Simulation summary

Sc4InAlN6 [C2/m] (-1% uniaxial strain along [001]) was studied in PBE, where its lowest optical phonon at the zone centre (negative if imaginary) equals 123.2 cm⁻¹. h-BN (+2% uniaxial strain along [0001]) was studied in LDA, where its mean electron mass equals 0.54 m_e.